Calculated properties

AlB₂N₂P in I-4m2, ε_[110] = -3%, uniaxial
functional: HSE06
calculated band gap: 1.98 eV

Zr3Al in P63/mmc
functional: PBEsol+SOC
calculated band gap: 0.00 eV
measured: Zr3Al (Pm-3m): band gap = 0 eV (a metal, no gap)

Mg2SeTe in R-3m
functional: TASK
calculated band gap: 2.34 eV

Zn2TiGeO6 in R3
functional: HSE06
calculated band gap: 4.39 eV

RhAsSe in P213
functional: MS2
calculated band gap: 1.17 eV

AlZr2Sn in I4/mmm
functional: LDA
calculated band gap: 0.00 eV

AgScAu₂Si₂ (silver scandium gold silicide) in Amm2
functional: HSE06
calculated band gap: 0.00 eV

Mg2AlIn3O8 in R-3m, on the lattice of Mg2AlGa3O8
functional: HISS
calculated band gap: 5.89 eV